First-principles data

| Compound | Symmetry | System | experiment | Functional | Remark | Surface energy per unit area [J/m^2] |
|---|---|---|---|---|---|---|
| TaN | P-62m | (10-10) surface, 16.5 Å film | - | PBEsol | - | 3.0 |
| Ti₇ZrN₄ | Amm2 | (010) surface, 7.0 Å film | - | PBE | - | 2.2 |
| InScYN₃ | P3m1 | (11-20) surface, 6.7 Å film | - | PBE | - | 1.8 |
| Zn₂MgSeTe₂ | Imm2 | (100) surface, 6.4 Å film | - | PET-OMAD-S (machine-learned potential) | - | 0.3 |
| Sn₄PbSe₅ | I4/mmm | (110) surface, 9.0 Å film | - | r2SCAN+rVV10 | doubtful: it includes the strain energy of another functional's geometry | 0.3 |
| Cu₂SrAs₂ | I4/mmm | (101) surface, 11.6 Å film | - | PBEsol | - | 0.8 |
| SnPb₂SeTe₂ | Imm2 | (100) surface, 4.4 Å film | - | PBEsol | - | 0.3 |
| Ru₂YP₂ | I4/mmm | (100) surface, 10.0 Å film | - | PBEsol | - | 2.1 |
| MgZn3O4 | Amm2 | (010) surface, 3.9 Å film | - | PBEsol | - | 2.9 |
| B2 TiRu | Pm-3m | (110) surface, 6.5 Å film | - | PBEsol | doubtful: it includes the strain energy of another functional's geometry | 2.9 |
| indium monoiodide | Cmcm | (001) surface, 7.0 Å film | - | r²SCAN | - | 0.2 |
| R-Nb2O5 | C2/m | (100) surface, 19.4 Å film | - | LAK | doubtful: it includes the strain energy of another functional's geometry | 0.8 |
| titanium(IV) oxide(B) | C2/m | (110) surface, 10.6 Å film | TiO2 (rutile, P42/mnm): mean surface energy = 2.2 J/m² (surface enthalpy) | Buckingham (force field) | - | 1.1 |
| TiZrSi₄ | Amm2 | (010) surface, 3.6 Å film | - | PBEsol | - | 2.2 |
| Sr₄BaO₅ | Immm | (010) surface, 5.2 Å film | - | PBEsol | - | 0.5 |
| Al₂Ga₂InP₅ | R3m | (11-20) surface, 7.8 Å film | - | vdW-DF2 | doubtful: it includes the strain energy of another functional's geometry | 0.8 |
| La₂Sb | I4/mmm | (100) surface, 7.0 Å film | - | PBEsol | doubtful: it includes the strain energy of another functional's geometry | 1.0 |
| Zn₂Th₃La | Fmm2 | (110) surface, 7.3 Å film | - | PBEsol | - | 1.3 |
| TiHf₂N₃ | Immm | (001) surface, 14.0 Å film | - | MACE-MPA-0 (machine-learned potential) | - | 2.5 |
| B3 magnesium monoxide | - | (110) surface, 6.5 Å film | MgO (phase not stated): surface energy = 1.2 J/m² (single crystal, effective cleavage initiation energy, approximate mean, precracked and tested at 77 K, double-cantilever beam cleavage) | PBE | - | 1.3 |
| In2GaSbAs2 | P3m1 | (11-20) surface, 8.6 Å film | - | PBEsol | - | 0.4 |
| Zn₂CdSe₃ | P3m1 | (11-20) surface, 6.2 Å film | - | PET-OMAD-S (machine-learned potential) | - | 0.4 |
| CuPt-ordered GaAlAs2 | R3m | (11-20) surface, 6.1 Å film | - | PBE+D3(BJ) | doubtful: it includes the strain energy of another functional's geometry | 0.9 |
| RhMn | Pm-3m | (110) surface, 8.5 Å film | - | PBEsol | - | 2.2 |
| SnCu₃ | P6₃/mmc | (0001) surface, 4.3 Å film | - | SevenNet-l3i5 (machine-learned potential) | - | 0.8 |
| SnSiO4 | P-421m | (100) surface, 4.5 Å film | - | LDA | doubtful: it includes the strain energy of another functional's geometry | 1.1 |
| CoRh | Amm2 | (010) surface, 7.4 Å film | - | r²SCAN | doubtful: it includes the strain energy of another functional's geometry | 2.3 |
| CuAl2-type iron digermanide | - | (101) surface, 9.4 Å film | - | PBE | not the ground state; doubtful: it includes the strain energy of another functional's geometry | 1.0 |
| NiCo | P-6m2 | (11-20) surface, 6.1 Å film | - | PET-OMat-S (machine-learned potential) | - | 2.5 |
| Ni2InSb | Pmn21 | (010) surface, 18.3 Å film | - | PET-OMat-S (machine-learned potential) | - | 1.0 |
| hexagonal lanthanum sesquioxide | P-3m1 | (0001) surface, 12.1 Å film | - | LDA | - | 1.0 |
| rock salt hafnium(III) nitride | Fm-3m | (001) surface, 9.0 Å film | - | PET-OMAD-S (machine-learned potential) | - | 1.4 |